Calculated properties

With r2SCAN+D3(BJ), we obtain for a neutral Mg vacancy in MgIr2O6 (space group P42/mnm) (36-atom cell) a D(E) averaged from about 0.4 eV below to about 0.4 eV above EF of 0.486 states/eV per atom.
Calculations on a monoclinic GeSi5(010) slab (space group P2_1/m) (d_slab = 7.7 Å, hydrogen termination) with LDA (remark: doubtful: it includes the strain energy of another functional's geometry) yield a surface energy referenced to the bulk and molecular H2 of 0.132 J/m^2.
Calculations on neutral interstitial Ge (Ge_{i}) in monoclinic Ge9C (space group Cm) (periodic cell with 30 atoms) with HSE03 yield a D(E) averaged from about 0.4 eV below to about 0.4 eV above EF of 0.101 states/eV per atom.
With PBEsol, we obtain for FePd7 (space group Fmmm) a D(E) averaged from about 0.4 eV below to about 0.4 eV above EF of 1.126 states/eV per atom, a near-EF spin polarization of -17.90 % and a largest local magnetic moment (spin contribution) of 3.337 μB.
With TPSSh, we obtain for calcite-type ScBO3 (space group R-3c) a calculated VBM–CBM gap of 5.58 eV.
Calculations on a tetragonal Y2Ti2O5S2(101) slab (space group I4/mmm) (slab thickness = 3.7 Å) with EV93 yield a calculated VBM–CBM gap of 1.86 eV. Experiment gives bulk Y2Ti2O5S2 (I4/mmm) a band gap of 1.9 eV.
With HSE06, we obtain for rhombohedral ordered YGa1.5Al1.5 (space group R-3m) a D(E) averaged from about 0.4 eV below to about 0.4 eV above EF of 0.295 states/eV per atom.
Calculations on the neutral Ca vacancy (V_{Ca}) (next to 6 Ba and 6 Ca) in tetragonal Ba4Ca5 (space group I4/mmm) (27-atom cell, Ca-rich growth conditions) with HSE06 (remark: doubtful: it includes the strain energy of another functional's geometry) yield an E_f of 0.88 eV.
Calculations on a tetragonal Hf3P(100) slab (space group I-4) (slab thickness = 10.6 Å) with r2SCAN yield a calculated VBM–CBM gap of 0.00 eV.
Calculations on an orthorhombic V3Ru5(100) slab (space group Pbam) (slab thickness = 7.8 Å) with r2SCAN yield a work function of 4.20 eV.
With LDA, we obtain for Tl2Cu2ZrS4 (space group C2/m) (remark: doubtful: the gap is so narrow that the bands may be inverted) an average electron effective mass of 0.36 mₑ.
With LDA, we obtain for tetragonal Sc4Co (space group I4/m) a calculated VBM–CBM gap of 0.00 eV.